Calculated properties

According to r²SCAN with semicore states, a Zn atom (bonded to 4 O at 1.92 to 2.00 Å) in non-crystalline In–Ga–Zn oxide with [In]:[Ga]:[Zn] = 1:3:6 (no defects, quench #8) (remark: such values missed their lab check; a learned potential made the glass) has a C_Q(⁶⁷Zn) of 24.9 MHz.

At the rev-vdW-DF2 on r²SCAN+rVV10 geometries level, one Br atom on free-standing monolayer 1H-MoS2 with two S vacancies, one in each face and as close as they can be (at the penetration transition state) (remark: bonds of the sheet break open; new bonds form within the sheet) shows a net magnetic moment of 1 μB.

According to r²SCAN, tin on a lattice site adjacent to oxygen on a lattice site in C (carbon) [Fd-3m, no. 227] (charge -1, C1 symmetry, atom: the defect's O, with 1 C and 1 Sn as neighbours) has a largest eigenvalue of the on-site force-constant matrix (all other atoms held fixed) of 77.9 eV/Å², an on-site force constant along the intermediate principal axis (all other atoms fixed) of 33.5 eV/Å² and a smallest eigenvalue of the on-site force-constant matrix with all other atoms held fixed of 11.0 eV/Å².

According to HSE06 ΔSCF on r²SCAN+rVV10 geometries, a C atom (in a molecule with no bond to the surface; bonded to 3 H and C; one of 6 alike) of intact adsorbed Ir(acac)3 on hydroxylated (0001) surface of α-Al2O3 with a bridging OH density of 15.3 nm⁻² (θ = 0.73 nm⁻²) (remark: not checked against measurements) has a core-level C 1s binding-energy shift (relative to C bonded to 3 H and C in gaseous Ir(acac)3) of -0.84 eV.

According to harmonic transition-state theory on RPBE//rev-vdW-DF2, the splitting of surface-bound Si3H8 into surface-bound SiH3SiHSiH3 and H on the Ni/Si-terminated (111) face of NiSi already carrying 8.6 CO adsorbates per square nanometer (surface cell area 1.16 nm²) (remark: the surface itself rearranges; the layer rearranges into a higher form than its reference, and a lower one may exist; the barrier may be too high, as the path starts above the reactants' lowest state) has a log10 k_b (s⁻¹ per site, unit coverages) at 300 °C of -3.5.

At the r²SCAN level, B at the fcc Cu Σ7(111) twist grain boundary (optimal segregation site, A = 1.16 nm² per solute atom) shows a minimum B-Cu distance from the solute of 1.97 Å, a Bader partial charge of the B impurity atom of -0.22 e and a Voronoi atomic volume of segregated B of 8.0 Å3.

At the PBEsol level, BaTiO3 in the perovskite structure with 1 Na and 1 Ta substituting for Ba and Ti, respectively, per 8 f.u. (single quasirandom supercell with Cm symmetry at zero stress) (remark: not checked against measurements) shows a calculated band gap E_g of 2.23 eV.

According to LAK on r²SCAN geometries, an O atom (bonded to 1 In and 3 Zn; 3.29 Å from the defect) at an O vacancy holding one H (charge +1; as H on metal; the missing O was bonded to 2 In and 2 Zn; nearest metals Zn at 1.7 Å, In at 2.2 Å, In at 2.5 Å, Zn at 2.7 Å and Ga at 3.2 Å) in amorphous In-Ga-Zn oxide (In:Ga:Zn = 1:1:2) (remark: such values missed their lab check; a learned potential made the glass) has a ¹⁷O QCC (C_Q) of 2.70 MHz.

According to HISS + transition-state theory with r²SCAN prefactors, an O vacancy in amorphous Ga-Zn oxide (Ga:Zn = 5:1) (174-atom sample no. 1) (remark: a learned potential made the glass; not checked against measurements; corrected for the glass's own relaxation; a lower path may be missing) has a log₁₀(D₀ / cm² s⁻¹) for charge state +2, 100–400 °C of -1.6.

At the DD-PBE0 on HSE06 geometries level, Sr on Hf's site next to Ta on Hf's site in monoclinic HfO2 [P21/c] (charge -2, spin 1/2, about C1 symmetry, nucleus: O with 3 Hf at 2.06 to 2.33 Å and 1 Ta at 2.29 Å, 2.29 Å from the atom with the most spin) (remark: the sign means little, as η is near 1) shows a ¹⁷O quadrupole coupling constant of 1.21 MHz.

According to r²SCAN, F diffusion along the Σ13 (431)[-111] symmetric tilt grain boundary in bcc W (remark: this method missed its lab check) has an E_m of interstitial F along [-111] of 0.64 eV and an E_m of interstitial F along [2-57] of 2.12 eV.

At the r²SCAN level, the hydrogen interstitial adjacent to a missing silicon atom in alpha-quartz silica [P3221, no. 154] (total magnetization 1 μB (charge 0) and 0 μB (charge -1), defect in a metastable atomic configuration at charges 0 and -1) (remark: such values missed their lab check) shows a Franck–Condon energy E_FC in final charge state 0, from the ground-state geometry of initial charge state -1 of 1.19 eV, a S (q = 0, from the q = -1 geometry) of 32, an effective phonon energy at charge 0, 0/-1 configuration coordinate of 30 meV, a Franck–Condon energy E_FC in final charge state -1, from the ground-state geometry of initial charge state 0 of 1.42 eV, a S (q = -1, from the q = 0 geometry) of 36 and an effective phonon energy at charge -1, 0/-1 configuration coordinate of 33 meV.

According to r²SCAN+rVV10, the reaction I* + H* → HI(g) (recombinative desorption) at neighbouring atoms of two dimers in one row (Ge-I and Ge-H) on H-terminated Ge(001)-(2×1) except at the reaction site (2.56 nm² surface cell) (remark: this method missed its lab check on barriers; no saddle was found) has an activation barrier of 2.68 eV.

At the r²SCAN level, a Ga atom (bonded to 4 O; 3.17 Å from the defect) at an O vacancy (charge +2; the missing O was bonded to 3 Ga; nearest metals Ga at 2.0 Å, Ga at 2.2 Å, Ga at 2.3 Å, Ga at 3.2 Å and In at 3.5 Å) in In-Ga-O in the amorphous phase (In:Ga at. ratio 1:1) (remark: not checked against measurements; a learned potential made the glass; without the cell's charged background, about 0.2 eV higher per unit of positive charge; with the core hole its sign may differ) shows a Ga 1s binding energy shift without final-state effects, relative to the Ga average in the defect-free film of 0.60 eV and an initial-state ΔBE(Ga 1s) vs. the same atom without the defect of 0.13 eV.

At the DD-PBE0 level, interstitial hydrogen in amorphous tin zinc oxide (Sn:Zn = 1:2) (154-atom supercell, sample 4) (remark: a learned potential made the glass; not checked against measurements) shows a (+1/-1) CTL below the CBM (minimum-energy site for each charge, hydridic H only at -1) of -0.58 eV and a defect level +1/-1 below E_C (positive = below the CBM), with each charge state at its minimum-energy site of -0.28 eV.

According to LAK on r²SCAN geometries, the 102 O atoms in amorphous In-Ga-Zn oxide (In:Ga:Zn = 4:1:1) (defect-free, quenched sample 7) (remark: such values missed their lab check; a learned potential made the glass) has a site-averaged absolute value of C_Q for ¹⁷O (all O sites) of 3.33 MHz, a ¹⁷O QCC C_Q (mean magnitude over the 45 oxygen atoms coordinated to 3 metal centers) of 4.38 MHz and a ¹⁷O QCC C_Q (mean magnitude over the 57 oxygen atoms coordinated to 4 metal centers) of 2.49 MHz.

At the ωB97X-D3(BJ) level, the reactant complex of the gas-phase protolysis RhCl(PF3)2 + H2O2 → Rh(OOH)(PF3)2 + HCl (singlet) shows a Rh–Cl separation for the bond that undergoes scission in the reaction of 2.33 Å, a bond order (Mayer) of the Rh–Cl bond broken on going from reactants to products of 0.70, a H–O separation for the bond that undergoes scission in the reaction of 0.99 Å, a bond order (Mayer) of the H–O bond broken on going from reactants to products of 0.90, a Rh-O internuclear distance for the bond formed in going from reactants to products of 2.19 Å and a Mayer bond index of the Rh-O bond that the reaction creates of 0.33.

According to r²SCAN, an O atom (bonded to 3 In and 1 Zn; 2.69 Å from the defect) at an O vacancy holding one H (charge +1; as H on metal; the missing O was bonded to 2 In and 2 Zn; nearest metals Zn at 1.8 Å, Zn at 2.0 Å, In at 2.1 Å, In at 3.0 Å and In at 3.7 Å) in In-Zn-O in the amorphous phase (In:Zn at. ratio 2:1) (remark: such values missed their lab check; a learned potential made the glass; includes a lasting rearrangement of the glass) has a ¹⁷O QCC (C_Q) of -1.64 MHz and a η (EFG) of 0.21.

At the PBEsol level, BAs (boron arsenide) [F-43m, no. 216] ((111)[11-2] shear with a fixed superimposed hydrostatic pressure of 8 GPa, other stresses relaxed to their hydrostatic values, stress and strain in excess of the hydrostatic preload) shows a shear component of the Cauchy stress at an imposed shear strain of 35% of 17.8 GPa, a shear component of the Cauchy stress at an imposed shear strain of 38.5% of 18.2 GPa, a shear component of the Cauchy stress at an imposed shear strain of 42% of 18.4 GPa, a shear component of the Cauchy stress at an imposed shear strain of 45.5% of 18.6 GPa, a shear component of the Cauchy stress at an imposed shear strain of 49% of 18.4 GPa and a shear component of the Cauchy stress at an imposed shear strain of 52.5% of 18.3 GPa.

According to rev-vdW-DF2 with spin-orbit coupling, a 6-layer stack of BN in Ab Bc Ca Ab Ca Ab stacking (stacking listed bottom to top, anions in uppercase) (remark: not checked against measurements) has a VBM energy at K with the top-side vacuum level set to zero of -5.622 eV, a layer 1 contribution to the VBM (layers counted from the bottom) of 100 %, a layer 2 contribution to the VBM (layers counted from the bottom) of 0.00 %, a layer 3 contribution to the VBM (layers counted from the bottom) of 0.00 %, a layer 4 contribution to the VBM (layers counted from the bottom) of 0.00 % and a layer 5 contribution to the VBM (layers counted from the bottom) of 0.00 %.

According to HSE06, oxygen at the nitrogen position adjacent to germanium at the aluminum position in w-aluminum nitride (charge +1, spin 1/2, about Cs symmetry, nucleus: Al with 4 N at 1.87 to 1.90 Å, 3.09 Å from the atom with the most spin, mean of 2 alike) (remark: this charge is never the stable one; the isotropic part lacks core polarization) has a smallest-magnitude principal value of the ²⁷Al hyperfine tensor of 19.4 MHz, a principal ²⁷Al hyperfine coupling of second-largest magnitude of 19.6 MHz and a largest-magnitude principal value of the ²⁷Al hyperfine tensor of 24.2 MHz.

According to r²SCAN+rVV10, a Si dangling bond (backed by two Si and one O) near the interface of HfSiO4 on Si(001) (0.6 Å into the Si from interface 2, the lower (001) face of Si against HfSiO4, total charge 0, reaction: Si-Cl + H2O → Si-OH + HCl) (remark: one path at one site in one model; not checked against measurements) has a ΔE_IS relative to a lone neutral passivated DB and H2O gas of -1.18 eV and an E_FS relative to isolated neutral passivated site + H2O(g) of 0.21 eV.

According to PBE0-D3(BJ) on r²SCAN+rVV10 geometries, the reaction Si-O + HBr → Si-Br + H-O of one molecule with one Si-O bond in OH-containing amorphous SiO2 (OH/Si molar ratio 1/6, cell composition Si36O75H6) (site selected as typical, Si–O distance 1.61 Å, first shell of 4 O for the attacked Si and 2 Si for the leaving O, Si–O–Si = 156°) (remark: the glass is a bond-switching model) has a calculated supercell bandgap at the Γ point prior to insertion of the molecule of 8.18 eV, a calculated Γ–Γ gap of the periodic cell at the reactant-complex geometry of 6.91 eV, a calculated transition-state band gap at Γ of 6.16 eV and a calculated zone-centre energy gap of the cell at the product geometry of 7.25 eV.

According to r²SCAN, InAlP2 (P-4m2) with Be on 12.5% of the Al sites (1.4×10²¹ cm⁻³) (ordered alloy, periodic array of neutral dopants, at the undoped r2SCAN lattice) (remark: not checked against measurements) has an average linear lattice strain if the cell were allowed to relax of -0.497 %, a lattice strain Δc/c₀ at zero stress of -0.177 %, an in-plane lattice strain (⊥ c) on relaxing the cell of -0.656 %, a fractional lattice constant change divided by dopant number density of -3.65 Å3 and a calculated strain-only band gap change ΔE_g on doping of -0.042 eV.